{"compound": "Ca3LaPt8", "space_group": "P3m1", "method": "DFT (r2SCAN)", "La 5d PDOS per atom integrated over occupied states": 2.3, "occupied La 5d band centre relative to EF [eV]": -3.35, "La 4f PDOS per atom integrated over occupied states": 0.2, "occupied La 4f band centre relative to EF [eV]": -2.58, "Pt 5d PDOS per atom integrated over occupied states": 9.1, "occupied Pt 5d band centre relative to EF [eV]": -3.34}